crystal & symmetry & system & method & result \\
\hline
tetragonal V$_8$Au & I4/mmm & - & optB88-vdW & calculated band gap E$_g$ 0.00 eV \\
trigonal TiMoN$_2$ & P$\bar{3}$m1 & - & DFT-r2SCAN & atomic volume 9.8 Å^3/atom \\
orthorhombic LiCuZnHfS$_4$ & P222 & -1% uniaxial strain along [010] & PET-MAD-S 1.6 (machine-learned potential) & elastic strain energy 0.210 meV/atom; σ (uniaxial, tension positive) -0.332 GPa \\
tetragonal Cd$_3$SnS$_3$Se & P4/mmm & - & DFT-r2SCAN & calculated band gap E$_g$ 0.00 eV \\
orthorhombic ZrTeF$_2$ & Pmmn & - & DFT-r2SCAN & density 6.796 g/cm3; average distance from each atom to its closest neighbor 2.496 angstrom; unit-cell parameter a 3.850 angstrom; unit-cell edge length b 5.297 angstrom; lattice constant c 6.154 angstrom; avg. NN distance at the Zr site (6 neighbors) 2.329 angstrom \\
tetragonal Sc$_3$Fe$_2$Au & P4/mmm & - & PET-OMat-S (machine-learned potential) & bulk elastic modulus 103 GPa \\
monoclinic Sr$_2$HfZrSb$_4$ & P2/m & - & DFT-PBEsol & atomic volume 29.0 Å^3/atom \\
Cu5Al2 & I4/mmm & at 2.5 GPa & PET-OMat-S (machine-learned potential) & atomic volume 12.3 Å^3/atom \\
monoclinic MoSeTe & Pm & - & rev-vdW-DF2 & atomic volume 23.4 Å^3/atom \\
Ba5In & P4/mmm & +2% uniaxial strain along [100] & DFT-r2SCAN & average DOS within approximately ±0.2 eV of the Fermi level 1.446 states/eV per atom; elastic strain energy 1.162 meV/atom; σ (uniaxial, tension positive) 0.380 GPa \\
PdSiTe & Pca21 & - & SOGGA & Debye temperature from elastic constants 327.9 K \\
cubic Cs$_2$LiNF$_6$ & Fm$\bar{3}$m & at 3 GPa & DFT-HSE06 & effective mass of electrons 1.65 m₀ \\
CuAuInAlTe4 & I-4 & +1.6% biaxial strain in the (110) plane & PET-OMAD-S (machine-learned potential) & atomic volume 30.2 Å^3/atom \\
tetragonal Mn$_3$PtN & P$\bar{4}$m2 & - & DFT (LDA) & average DOS within approximately ±0.4 eV of the Fermi level 1.015 states/eV per atom; Hill shear modulus 125.1 GPa; E$_{Hill}$ 305.7 GPa; C$_{11}$ 377.9 GPa; C$_{12}$ 76.17 GPa; C$_{13}$ 93.32 GPa \\
orthorhombic Y$_2$Fe$_2$In & Cmmm & -0.8% biaxial strain in the (010) plane & r2SCAN+rVV10 & atomic volume 20.3 Å^3/atom \\
rhombohedral CoPd$_2$Cu$_4$ & R3m & - & MACE-MPA-0 (machine-learned potential) & bulk elastic modulus 148 GPa \\
Ru8Si & I4/mmm & +2.4% uniaxial strain along [110] & DFT-r2SCAN & unit-cell parameter a 8.074 angstrom; lattice constant c 3.754 angstrom; density 11.36 g/cm3; average distance from each atom to its closest neighbor 2.615 angstrom; distance from ruthenium to the closest atom in its first coordination shell 2.606 angstrom; longest Ru bond length in the first coordination shell 2.756 angstrom \\
orthorhombic ScOI (scandium oxyiodide) & Pmmn & - & GLLB-SC & hole effective mass (harmonic mean over directions) 0.903 m₀ \\
trigonal GaAl$_2$Sb$_3$ & P3m1 & - & DFT-r2SCAN & Hill shear modulus 32.59 GPa; E$_{Hill}$ 81.63 GPa; C$_{11}$ 102.8 GPa; C$_{12}$ 36.10 GPa; C$_{13}$ 24.04 GPa \\
CsKH2Cl4 & I422 & on the lattice of CsKH2Br4 & TPSSh & calculated band gap E$_g$ 6.11 eV \\
Zn4S2SeTe & P3m1 & - & HSE06@PBE & calculated band gap E$_g$ 1.11 eV \\
orthorhombic Fe$_2$PtPd$_3$Rh$_2$ & Pmmm & - & MS-B86bl & average DOS within approximately ±0.2 eV of the Fermi level 0.779 states/eV per atom; DOS spin polarization near E$_F$ 12.99 %; largest atomic spin magnetic moment 3.374 Bohr magnetons \\
cubic Ta$_7$Ni & Im$\bar{3}$m & +0.75% biaxial strain in the (110) plane & EAM (force field) & elastic strain energy 1.610 meV/atom; average of the two in-plane principal stresses (tension taken as positive) 1.975 GPa \\
trigonal Ca$_2$PbO$_3$ & P$\bar{3}$m1 & - & SevenNet-0+D3(BJ) (machine-learned potential) & C$_{44}$ 51.48 GPa; Voigt-Reuss-Hill Poisson ratio ν$_{VRH}$ 0.263; longitudinal wave velocity of the polycrystalline aggregate 5.126 km s⁻¹; transverse wave speed c$_T$ in a polycrystalline solid 2.907 km s⁻¹; Debye temperature from elastic constants 390.3 K \\